DFT results

## a-InGaZnO4 model prepared by cooling at 3 K/ps, O atom (bonded to 3 In at 2.06 to 2.13 Å), defect-free, melt-quenched sample 4
r²SCAN with semicore states results
remark: such values missed their lab check; a learned potential made the glass
NQCC C_Q for ¹⁷O: 3.91 MHz

## Ga2O3 (amorphous), O atom (bonded to 3 Ga; 2.27 Å from the defect) at an O vacancy (charge +2; the missing O was bonded to 3 Ga; nearest metals Ga at 1.7 Å, Ga at 2.0 Å, Ga at 2.0 Å, Ga at 3.0 Å and Ga at 3.5 Å)
HSE06 on r²SCAN geometries results
remark: such values missed their lab check; a learned potential made the glass; includes a lasting rearrangement of the glass
NQCC C_Q for ¹⁷O: 6.18 MHz

## amorphous In-Ga-Zn-O (In:Ga:Zn = 4:2:3), O atom (bonded to 2 Ga and 1 Zn; 2.85 Å from the defect) at an O vacancy holding one H (charge -1; as H on metal; the missing O was bonded to 2 In and 1 Ga; nearest metals In at 1.9 Å, In at 2.1 Å, Ga at 2.9 Å, In at 3.1 Å and Ga at 3.2 Å)
LAK on r²SCAN geometries results
remark: such values missed their lab check; a learned potential made the glass; it may ionize in a larger cell; metals trap two of the electrons, and in HSE06 such forms are almost never as stable as charge +1; includes a lasting rearrangement of the glass
NQCC C_Q for ¹⁷O: 5.11 MHz

## amorphous In2O3, O atom (bonded to 4 In; 3.05 Å from the defect) at an O vacancy holding two H (charge +2; as one H on metal and a hydroxyl; the missing O was bonded to 4 In; nearest metals In at 2.1 Å, In at 2.5 Å, In at 2.8 Å, In at 2.9 Å and In at 3.5 Å)
r²SCAN results
remark: such values missed their lab check; a learned potential made the glass
NQCC C_Q for ¹⁷O: 1.65 MHz
η_Q: 0.62

## amorphous gallium-zinc oxide (1:5 Ga:Zn), O atom (bonded to 4 Zn; 3.57 Å from the defect) (the lower in coupling of 2 such) at an O vacancy (charge 0; the missing O was bonded to 4 Zn; nearest metals Zn at 1.5 Å, Zn at 1.7 Å, Zn at 2.0 Å, Zn at 2.1 Å and Zn at 2.8 Å)
LAK on r²SCAN geometries results
remark: such values missed their lab check; a learned potential made the glass
NQCC C_Q for ¹⁷O: -1.26 MHz

## amorphous In-Ga-Zn-O (In:Ga:Zn = 2:1:1), O atom (bonded to 1 Ga and 2 Zn; 3.38 Å from the defect) at an O vacancy holding two H (charge 0; as two H on metals; the missing O was bonded to 2 Ga and 1 Zn; nearest metals Ga at 1.9 Å, Zn at 1.9 Å, Ga at 2.2 Å, Ga at 2.8 Å and In at 3.6 Å)
r²SCAN results
remark: such values missed their lab check; a learned potential made the glass; includes a lasting rearrangement of the glass
NQCC C_Q for ¹⁷O: 4.84 MHz
η_Q: 0.17

## amorphous In-Ga-Zn-O (In:Ga:Zn = 3:1:1), O atom (neighbours Ga at 1.88 Å (which has 4 O), In at 2.13 Å (5 O), In at 2.20 Å (5 O), In at 2.59 Å (4 O); 2.74 Å from the defect) at an O vacancy (charge 0; the missing O was bonded to 2 In and 1 Zn; nearest metals In at 2.0 Å, Zn at 2.1 Å, In at 2.6 Å, In at 2.7 Å and Ga at 3.4 Å)
HSE06 on r²SCAN geometries results
remark: such values missed their lab check; a learned potential made the glass; it may ionize in a larger cell
NQCC C_Q for ¹⁷O: 2.94 MHz
η_Q: 0.37

## amorphous In-Ga-Zn-O (In:Ga:Zn = 1:4:1), O atom (bonded to 2 Ga and 1 Zn; 2.72 Å from the defect) at interstitial H (charge -1; as H on metal; nearest metals Ga at 1.5 Å, Zn at 1.7 Å, Ga at 2.9 Å, Ga at 3.3 Å and Ga at 3.4 Å)
r²SCAN results
remark: such values missed their lab check; a learned potential made the glass; usually not the lowest form at this charge
NQCC C_Q for ¹⁷O: 5.44 MHz
η_Q: 0.31

## amorphous In-Ga-Zn-O (In:Ga:Zn = 5:1:6), O atom (bonded to 2 In and 2 Zn; 2.97 Å from the defect) at interstitial H (charge -1; as H on metal; nearest metals In at 1.9 Å, In at 1.9 Å, In at 2.8 Å, Zn at 3.0 Å and Zn at 3.2 Å)
LAK on r²SCAN geometries results
remark: such values missed their lab check; a learned potential made the glass; usually not the lowest form at this charge
NQCC C_Q for ¹⁷O: 3.71 MHz

## amorphous indium-zinc oxide (1:2 In:Zn), O atom (bonded to 2 In and 2 Zn; 3.00 Å from the defect) at an O vacancy (charge +2; the missing O was bonded to 3 In and 2 Zn; nearest metals Zn at 2.2 Å, In at 2.4 Å, In at 2.4 Å, Zn at 2.4 Å and In at 2.6 Å)
HSE06 on r²SCAN geometries results
remark: such values missed their lab check; a learned potential made the glass
NQCC C_Q for ¹⁷O: 1.80 MHz

## amorphous indium-gallium oxide (1:2 In:Ga), O atom (bonded to 2 In and 1 Ga at 2.01 to 2.11 Å), defect-free, melt-quenched sample 1
r²SCAN results
remark: such values missed their lab check; a learned potential made the glass
NQCC C_Q for ¹⁷O: 5.15 MHz
η_Q: 0.13

## amorphous indium-zinc oxide (1:1 In:Zn), O atom (bonded to 4 In; 2.88 Å from the defect) at an O vacancy holding one H (charge +1; as H on metal; the missing O was bonded to 4 In; nearest metals In at 2.1 Å, In at 2.1 Å, In at 2.4 Å, In at 2.5 Å and In at 3.6 Å)
LAK on r²SCAN geometries results
remark: such values missed their lab check; a learned potential made the glass
NQCC C_Q for ¹⁷O: 1.36 MHz